Calculated properties

When Pd1 Ru3 Sc4 [P4/mmm] is calculated with HISS, the density of states within about 0.4 eV of the Fermi energy is 0.386 states/eV per atom. When Pd2 Si1 [Fm-3m] is calculated with MS-B86bl, the density of states within about 0.4 eV of the Fermi energy is 0.469 states/eV per atom. We ran BEEF-vdW on Hf1 N5 Ti1 Zr3 [I4mm] and found that its density of states within about 0.4 eV of the Fermi energy is 0.385 states/eV per atom. We ran PBEsol on a Ca-on-Sr substitution in orthorhombic SrCuO2 (1 in every 8 substituted) and found that its density of states within about 0.4 eV of the Fermi energy is 0.176 states/eV per atom. When a neutral Zn-on-Se antisite in Cu2ZnAlSe4 [I-42m] (32-atom cell) is calculated with PBEsol, the density of states within about 0.4 eV of the Fermi energy is 0.376 states/eV per atom. We ran r2SCAN on a S-on-N substitution (site 2 of 2) in As1 In4 N2 P1 [R3m] (1 in every 8 substituted) and found that its density of states within about 0.4 eV of the Fermi energy is 0.098 states/eV per atom. When Zr3O [P6322] is calculated with SG4, the density of states within about 0.4 eV of the Fermi energy is 0.686 states/eV per atom. When Au4 Ga3 Y2 Zn1 [C222] is calculated with HSE06, the density of states within about 0.4 eV of the Fermi energy is 0.388 states/eV per atom. When a neutral missing Al atom (6-fold site) in Al5 La3 Ni1 [P31m] (periodic cell with 27 atoms) is calculated with HSE12s+SOC, the density of states within about 0.4 eV of the Fermi energy is 0.489 states/eV per atom. When Ga substituting for Al in LaYAl2 [P4/mmm] (1 in 16) is calculated with PBEsol, the density of states within about 0.4 eV of the Fermi energy is 0.510 states/eV per atom. When Cu substituting for Mg (next to 1 Mg, 3 Ru and 12 Zn) in Mg3RuZn8 [P3m1] (1 in 9) is calculated with HSE06, the density of states within about 0.4 eV of the Fermi energy is 0.170 states/eV per atom. When a Si-on-As substitution in As1 Ca1 P1 Pd2 [I4mm] (1 in every 9 substituted) is calculated with PBEsol, the density of states within about 0.4 eV of the Fermi energy is 0.400 states/eV per atom. We ran LDA on Ni9 Sb1 Sn2 [I4/mmm] and found that its density of states within about 0.4 eV of the Fermi energy is 0.856 states/eV per atom. When C1 Ge2 Si13 [Cm] is calculated with mTASK, the density of states within about 0.4 eV of the Fermi energy is 0.017 states/eV per atom. We ran r2SCAN on a S-on-Se substitution (6-fold site) in Sc6 Se8 Zr1 [I4/mmm] (1 in every 16 substituted) and found that its density of states within about 0.4 eV of the Fermi energy is 0.519 states/eV per atom. We ran r2SCAN on a Mn-on-Cu substitution (site 3 of 6) in Cu5 Ni1 Pt2 [P-4m2] (with 10% manganese) and found that its density of states within about 0.4 eV of the Fermi energy is 0.533 states/eV per atom, its electron spin polarization in an energy window around E_F is -31.49 %, its total spin moment m_s of the cell is 6.312 Bohr magnetons and its maximum local spin moment is 4.064 Bohr magnetons.